Relaxed structures from a DFT study of interstitial H at the 30° Shockley partial in C (Fd-3m)

They can include metastable forms and reference structures, such as a clean host or a free molecule. Learned potentials proposed many of the starting structures, and made any amorphous part.

The defect in the dipole's cell (C576H, net moment 1 μB), relaxed in r2SCAN:
577
Lattice="13.4648 -12.3769 0.6472 12.7765 12.3769 -0.4994 0 0 10.0687" pbc="T T T"
C 7.857 5.92 -0.175
C 10.813 3.852 -0.056
C 16.621 4.382 -0.076
C 12.256 5.909 -0.053
C 16.611 5.913 -0.086
C 9.328 6.432 -0.109
C 18.055 6.431 -0.128
C 9.341 7.984 -0.09
C 9.402 1.783 -0.023
C 13.776 1.8 0.012
C 10.848 2.31 -0.017
C 15.212 2.32 -0.012
C 15.181 3.86 -0.044
C 12.267 4.368 -0.044
C 13.711 6.421 -0.049
C 13.719 7.961 -0.034
C 10.816 8.488 -0.041
C 15.17 8.471 -0.043
C 10.855 10.032 0.009
C 15.193 10.01 -0.007
C 12.328 10.546 0.034
C 8.116 -0.292 0.134
C 12.399 -0.262 0.085
C 9.508 0.238 0.076
C 13.832 0.256 0.065
C 8.142 -1.854 0.206
C 18.382 -4.36 0.307
C 6.736 -3.942 0.312
C 6.735 -2.455 0.303
C 5.28 -4.429 0.374
C 19.856 -3.83 0.377
C 19.858 -2.259 0.356
C 3.851 -1.86 0.469
C 21.382 -1.779 0.59
C 3.885 -0.282 0.561
C 2.503 0.251 0.625
C 2.628 1.815 0.743
C 25.874 -0.263 0.767
C 21.523 -0.229 0.795
C 24.453 0.267 0.802
C 4.13 2.317 0.805
C 4.161 3.864 0.865
C 20.227 0.425 1.031
C 21.672 2.387 0.976
C 21.684 3.91 1.002
C 5.644 4.36 0.978
C 7.121 6.448 1.046
C 20.242 1.9 1.052
C 8.607 3.844 1.139
C 18.79 4.406 1.11
C 18.784 5.928 1.108
C 6.026 -0.437 1.202
C 7.183 1.745 1.155
C 15.953 1.81 1.249
C 8.639 2.295 1.187
C 17.381 2.337 1.201
C 13.004 3.854 1.224
C 17.354 3.875 1.171
C 10.07 4.366 1.179
C 14.45 4.37 1.214
C 10.062 5.914 1.169
C 14.438 5.908 1.205
C 11.526 6.425 1.2
C 15.886 6.421 1.185
C 11.538 7.97 1.218
C 15.889 7.954 1.195
C 13.001 8.48 1.235
C 14.581 -0.256 1.334
C 18.909 -0.214 1.265
C 11.659 0.251 1.334
C 16.013 0.267 1.305
C 11.594 1.795 1.267
C 13.037 2.313 1.258
C 13.034 10.023 1.278
C 14.492 10.537 1.28
C 11.746 -10.543 1.385
C 13.205 -10.028 1.388
C 13.239 -8.485 1.43
C 14.702 -7.974 1.447
C 13.236 -3.859 1.441
C 13.202 -2.318 1.408
C 10.288 -1.816 1.418
C 14.645 -1.8 1.399
C 10.228 -0.272 1.361
C 7.347 0.203 1.351
C 10.351 -7.96 1.468
C 10.354 -6.427 1.479
C 14.713 -6.43 1.465
C 11.801 -5.913 1.46
C 16.178 -5.918 1.497
C 11.789 -4.375 1.451
C 16.169 -4.369 1.486
C 8.887 -3.883 1.496
C 17.634 -3.846 1.525
C 8.861 -2.345 1.464
C 17.603 -2.297 1.476
C 19.063 -1.747 1.501
C 19.118 -6.45 1.62
C 7.457 -5.938 1.559
C 7.451 -4.417 1.556
C 6.009 -1.909 1.55
C 20.595 -4.361 1.688
C 4.557 -3.917 1.657
C 4.572 -2.393 1.672
C 22.077 -3.865 1.801
C 4.737 0.213 1.794
C 22.109 -2.315 1.86
C 23.606 -1.817 1.923
C 1.782 -0.271 1.865
C 0.363 0.259 1.901
C 23.714 -0.252 2.044
C 22.314 0.287 2.109
C 4.865 1.766 2.059
C 22.37 1.851 2.197
C 6.386 2.248 2.304
C 6.385 3.824 2.287
C 19.512 3.912 2.349
C 20.961 4.415 2.29
C 7.856 5.921 2.342
H 20.186 0.352 2.391
C 19.519 2.406 2.363
C 7.858 4.356 2.357
C 16.625 4.379 2.44
C 16.613 5.912 2.43
C 9.328 6.433 2.409
C 18.058 6.43 2.388
C 9.339 7.986 2.428
C 18.157 0.288 2.536
C 9.394 1.782 2.496
C 13.78 1.8 2.528
C 18.11 1.836 2.46
C 10.846 2.308 2.501
C 15.217 2.319 2.505
C 10.812 3.851 2.461
C 15.184 3.858 2.472
C 12.267 4.367 2.473
C 12.256 5.909 2.464
C 13.712 6.422 2.468
C 13.721 7.963 2.482
C 10.815 8.489 2.478
C 15.175 8.473 2.473
C 10.851 10.033 2.529
C 15.205 10.015 2.508
C 13.911 -10.55 2.631
C 12.406 -0.261 2.601
C 16.749 -0.244 2.585
C 9.469 0.24 2.607
C 13.84 0.256 2.581
C 12.324 10.546 2.553
C 11.039 -10.018 2.672
C 15.385 -10.035 2.656
C 11.067 -8.478 2.708
C 15.424 -8.492 2.706
C 12.519 -7.968 2.699
C 12.528 -6.427 2.714
C 13.983 -5.914 2.718
C 9.618 -4.388 2.742
C 13.972 -4.372 2.71
C 11.057 -3.865 2.71
C 15.427 -3.857 2.722
C 11.026 -2.325 2.677
C 15.392 -2.314 2.682
C 8.119 -1.836 2.727
C 12.462 -1.805 2.654
C 16.841 -1.788 2.689
C 8.025 -0.301 2.661
C 16.899 -7.988 2.756
C 8.184 -6.442 2.793
C 16.912 -6.435 2.775
C 9.628 -5.92 2.751
C 18.383 -5.923 2.841
C 18.382 -4.358 2.826
C 6.717 -3.9 2.832
C 6.702 -2.354 2.824
C 5.278 -4.421 2.891
C 19.857 -3.827 2.896
C 19.86 -2.252 2.882
C 3.886 -1.859 2.982
C 21.395 -1.774 3.122
C 3.989 -0.301 3.065
C 2.55 0.246 3.123
C 25.865 -0.262 3.289
C 24.444 0.268 3.329
C 2.64 1.811 3.254
C 4.134 2.31 3.317
C 21.58 -0.226 3.376
C 4.164 3.861 3.378
C 20.25 0.421 3.502
C 21.674 2.393 3.505
C 21.685 3.912 3.524
C 5.645 4.358 3.494
C 20.249 1.906 3.6
C 18.79 4.405 3.634
C 18.784 5.927 3.627
C 7.121 6.448 3.563
C 7.161 1.738 3.682
C 8.632 2.289 3.707
C 17.379 2.336 3.726
C 8.603 3.841 3.657
C 13.004 3.854 3.74
C 17.353 3.874 3.691
C 10.069 4.364 3.696
C 14.45 4.369 3.73
C 10.062 5.913 3.685
C 14.438 5.907 3.721
C 11.527 6.424 3.716
C 15.885 6.42 3.701
C 11.539 7.969 3.734
C 15.888 7.952 3.712
C 18.943 -0.218 3.843
C 11.662 0.251 3.842
C 16.01 0.265 3.831
C 11.596 1.795 3.781
C 15.951 1.809 3.77
C 13.038 2.313 3.774
C 13.002 8.479 3.751
C 13.037 10.022 3.792
C 14.496 10.537 3.792
C 11.742 -10.542 3.906
C 13.203 -10.027 3.906
C 13.238 -8.484 3.948
C 13.201 -2.318 3.925
C 10.29 -1.816 3.929
C 14.644 -1.8 3.918
C 10.235 -0.271 3.868
C 14.579 -0.257 3.855
C 7.271 0.201 3.936
C 10.351 -7.959 3.987
C 14.701 -7.974 3.964
C 10.355 -6.427 3.997
C 14.713 -6.429 3.983
C 11.801 -5.913 3.978
C 16.177 -5.918 4.014
C 11.789 -4.375 3.968
C 16.169 -4.37 4.004
C 8.887 -3.883 4.006
C 13.235 -3.859 3.959
C 17.634 -3.847 4.044
C 8.863 -2.346 3.975
C 17.604 -2.298 3.997
C 19.07 -1.75 4.036
C 19.118 -6.451 4.137
C 7.457 -5.939 4.068
C 7.451 -4.418 4.062
C 20.595 -4.361 4.207
C 4.553 -3.92 4.178
C 4.562 -2.4 4.207
C 5.983 -1.906 4.16
C 22.077 -3.866 4.323
C 22.107 -2.316 4.386
C 23.606 -1.816 4.448
C 1.794 -0.272 4.369
C 4.658 0.219 4.377
C 0.374 0.258 4.406
C 5.97 -0.434 4.524
C 23.71 -0.252 4.584
C 4.843 1.775 4.588
C 22.289 0.291 4.652
C 22.366 1.854 4.723
C 6.378 2.259 4.824
C 6.382 3.828 4.805
C 20.96 4.418 4.81
C 19.527 2.376 4.896
C 19.516 3.906 4.876
C 7.858 4.356 4.875
C 7.857 5.919 4.859
C 16.611 5.912 4.947
C 9.329 6.431 4.925
C 18.055 6.431 4.904
C 9.342 7.982 4.944
C 9.402 1.783 5.011
C 13.776 1.8 5.045
C 18.112 1.834 4.982
C 10.849 2.31 5.017
C 15.212 2.32 5.022
C 10.813 3.852 4.977
C 15.181 3.859 4.989
C 12.267 4.368 4.989
C 16.621 4.381 4.957
C 12.257 5.909 4.98
C 13.711 6.421 4.984
C 13.719 7.961 4.999
C 10.818 8.486 4.994
C 15.17 8.47 4.99
C 10.858 10.029 5.044
C 15.193 10.01 5.027
C 13.917 -10.551 5.145
C 12.399 -0.262 5.118
C 16.756 -0.245 5.105
C 9.508 0.237 5.11
C 13.832 0.256 5.098
C 18.183 0.29 5.068
C 12.332 10.545 5.068
C 11.039 -10.018 5.194
C 15.389 -10.037 5.17
C 11.067 -8.477 5.227
C 15.425 -8.493 5.221
C 12.52 -7.967 5.217
C 12.528 -6.427 5.232
C 13.983 -5.914 5.236
C 13.972 -4.373 5.227
C 11.056 -3.864 5.227
C 15.426 -3.857 5.239
C 11.023 -2.325 5.195
C 15.391 -2.314 5.2
C 8.142 -1.854 5.24
C 12.459 -1.805 5.172
C 16.84 -1.789 5.207
C 8.116 -0.292 5.167
C 16.9 -7.99 5.271
C 8.182 -6.435 5.311
C 16.912 -6.437 5.291
C 9.627 -5.918 5.269
C 9.615 -4.386 5.259
C 18.38 -4.361 5.344
C 6.736 -3.942 5.345
C 6.735 -2.455 5.336
C 18.383 -5.925 5.359
C 5.28 -4.43 5.406
C 19.855 -3.83 5.416
C 19.852 -2.257 5.401
C 3.851 -1.86 5.502
C 21.378 -1.771 5.643
C 3.885 -0.282 5.594
C 2.505 0.251 5.658
C 25.885 -0.264 5.801
C 24.471 0.265 5.838
C 2.629 1.815 5.777
C 4.13 2.317 5.839
C 21.514 -0.217 5.91
C 4.161 3.864 5.899
C 21.67 2.389 6.029
C 21.683 3.913 6.043
C 5.644 4.359 6.012
C 18.785 4.42 6.147
C 18.781 5.936 6.142
C 7.122 6.445 6.08
C 6.026 -0.437 6.236
C 7.183 1.745 6.189
C 20.23 1.911 6.153
C 8.639 2.295 6.221
C 17.372 2.343 6.239
C 8.607 3.843 6.173
C 17.349 3.881 6.206
C 10.071 4.365 6.213
C 14.449 4.37 6.248
C 10.063 5.913 6.203
C 14.438 5.908 6.239
C 11.527 6.424 6.234
C 15.885 6.422 6.218
C 15.889 7.954 6.228
C 16 0.266 6.344
C 11.593 1.795 6.3
C 15.945 1.812 6.284
C 13.036 2.313 6.292
C 13.003 3.854 6.258
C 11.539 7.968 6.252
C 13.002 8.479 6.269
C 13.037 10.022 6.312
C 14.494 10.537 6.314
C 11.754 -10.542 6.42
C 13.209 -10.027 6.421
C 13.2 -2.318 6.442
C 14.641 -1.8 6.434
C 10.227 -0.272 6.394
C 14.573 -0.256 6.369
C 18.888 -0.208 6.358
C 7.347 0.203 6.386
C 11.658 0.252 6.367
C 13.241 -8.484 6.464
C 10.352 -7.958 6.505
C 14.703 -7.974 6.481
C 10.355 -6.426 6.514
C 14.713 -6.43 6.5
C 11.802 -5.912 6.495
C 16.177 -5.919 6.531
C 11.789 -4.375 6.485
C 16.168 -4.371 6.521
C 8.887 -3.882 6.53
C 13.235 -3.859 6.475
C 8.861 -2.345 6.498
C 17.598 -2.301 6.515
C 10.288 -1.815 6.452
C 19.055 -1.752 6.55
C 20.214 0.435 6.492
C 7.456 -5.934 6.594
C 7.451 -4.415 6.59
C 17.631 -3.849 6.562
C 6.009 -1.909 6.584
C 19.118 -6.451 6.655
C 20.596 -4.365 6.722
C 4.557 -3.916 6.69
C 4.572 -2.393 6.705
C 22.08 -3.87 6.835
C 4.737 0.213 6.829
C 22.113 -2.323 6.894
C 1.787 -0.271 6.899
C 0.371 0.258 6.935
C 23.616 -1.821 6.956
C 23.744 -0.256 7.075
C 22.36 0.275 7.137
C 4.865 1.765 7.094
C 22.392 1.856 7.23
C 6.386 2.248 7.338
C 6.385 3.824 7.321
C 20.96 4.426 7.325
C 19.504 2.454 7.395
C 19.502 3.942 7.387
C 7.859 4.355 7.392
C 7.857 5.919 7.376
C 9.329 6.43 7.442
C 18.055 6.437 7.422
C 9.394 1.782 7.531
C 18.095 1.851 7.494
C 10.845 2.308 7.536
C 15.211 2.321 7.539
C 10.812 3.851 7.495
C 15.181 3.861 7.507
C 12.267 4.367 7.507
C 16.62 4.384 7.474
C 12.257 5.909 7.498
C 16.61 5.916 7.464
C 13.712 6.422 7.502
C 9.342 7.982 7.461
C 13.721 7.963 7.517
C 10.817 8.486 7.511
C 15.175 8.473 7.507
C 15.206 10.015 7.543
C 12.403 -0.261 7.635
C 16.725 -0.242 7.624
C 9.469 0.24 7.641
C 13.833 0.257 7.615
C 18.12 0.287 7.569
C 13.776 1.801 7.562
C 10.856 10.03 7.561
C 12.328 10.545 7.587
C 13.916 -10.55 7.666
C 11.051 -10.015 7.706
C 15.388 -10.035 7.69
C 11.072 -8.475 7.742
C 15.425 -8.492 7.741
C 12.522 -7.966 7.733
C 12.529 -6.426 7.749
C 13.971 -4.373 7.744
C 11.057 -3.864 7.744
C 11.026 -2.325 7.712
C 15.388 -2.315 7.717
C 12.46 -1.805 7.689
C 16.833 -1.788 7.724
C 8.025 -0.301 7.696
C 16.9 -7.988 7.79
C 8.184 -6.435 7.828
C 16.912 -6.436 7.809
C 9.629 -5.917 7.786
C 13.983 -5.914 7.753
C 9.618 -4.386 7.776
C 15.425 -3.857 7.757
C 8.119 -1.835 7.762
C 18.383 -5.924 7.876
C 5.276 -4.417 7.926
C 18.381 -4.361 7.86
C 6.717 -3.898 7.867
C 19.858 -3.833 7.929
C 6.702 -2.353 7.858
C 19.861 -2.264 7.909
C 3.886 -1.859 8.017
C 21.399 -1.781 8.142
C 3.99 -0.302 8.1
C 2.551 0.246 8.159
C 20.27 0.433 8.218
C 25.875 -0.263 8.323
C 21.589 -0.224 8.349
C 2.641 1.811 8.289
C 24.461 0.266 8.358
C 4.135 2.309 8.352
C 4.164 3.861 8.413
C 21.681 2.396 8.522
C 5.645 4.358 8.528
C 20.255 1.91 8.569
C 21.688 3.917 8.553
C 7.122 6.446 8.597
C 7.161 1.738 8.717
C 8.632 2.289 8.741
C 8.604 3.841 8.692
C 17.348 3.882 8.725
C 10.069 4.364 8.731
C 18.784 4.422 8.666
C 10.062 5.912 8.72
C 18.78 5.937 8.662
C 15.884 6.422 8.737
C 15.887 7.952 8.748
C 18.96 -0.204 8.794
C 11.595 1.795 8.816
C 15.944 1.812 8.803
C 13.037 2.314 8.809
C 17.37 2.344 8.755
C 13.003 3.854 8.776
C 14.449 4.37 8.766
C 14.437 5.908 8.756
C 11.527 6.424 8.751
C 11.539 7.968 8.769
C 13.002 8.479 8.786
C 13.037 10.022 8.827
C 14.496 10.537 8.828
C 11.752 -10.542 8.938
C 13.207 -10.027 8.94
C 10.234 -0.27 8.902
C 14.57 -0.256 8.89
C 11.661 0.252 8.877
C 15.994 0.266 8.863
C 13.24 -8.484 8.982
C 10.354 -7.956 9.02
C 14.703 -7.973 8.999
C 10.356 -6.425 9.031
C 14.713 -6.429 9.017
C 11.802 -5.912 9.012
C 16.178 -5.917 9.049
C 11.789 -4.375 9.003
C 16.17 -4.369 9.038
C 8.888 -3.882 9.041
C 13.235 -3.859 8.993
C 8.863 -2.345 9.01
C 13.2 -2.318 8.96
C 17.606 -2.294 9.027
C 10.29 -1.815 8.964
C 14.64 -1.8 8.952
C 7.27 0.201 8.971
C 7.456 -5.934 9.102
C 7.451 -4.416 9.097
C 17.635 -3.845 9.077
C 19.077 -1.743 9.05
C 19.119 -6.452 9.171
C 20.596 -4.364 9.239
C 4.553 -3.919 9.214
C 4.562 -2.4 9.243
C 5.983 -1.906 9.195
C 22.078 -3.869 9.352
C 22.111 -2.321 9.41
C 1.794 -0.272 9.406
C 4.658 0.219 9.412
C 0.374 0.258 9.442
C 23.607 -1.819 9.475
C 5.97 -0.433 9.559
C 23.711 -0.253 9.596
C 22.294 0.287 9.64
C 4.843 1.775 9.623
C 22.368 1.852 9.741
C 6.382 3.828 9.84
C 20.961 4.419 9.838
C 6.378 2.259 9.859
C 19.527 2.383 9.886
C 19.516 3.908 9.891
C 7.858 4.356 9.909
C 18.113 1.837 10
C 16.754 -0.243 10.12
C 18.182 0.296 10.055
C 13.916 -10.551 10.18
C 11.041 -10.019 10.221
C 15.389 -10.037 10.205
C 11.023 -2.324 10.23
C 15.392 -2.313 10.232
C 12.459 -1.805 10.207
C 16.842 -1.786 10.235
C 11.068 -8.478 10.259
C 15.425 -8.493 10.256
C 12.52 -7.967 10.251
C 16.9 -7.99 10.306
C 8.182 -6.435 10.344
C 12.528 -6.427 10.266
C 16.912 -6.436 10.325
C 9.627 -5.918 10.303
C 13.983 -5.914 10.27
C 9.616 -4.385 10.293
C 13.972 -4.372 10.261
C 11.056 -3.864 10.262
C 15.427 -3.856 10.273
C 18.383 -5.924 10.392
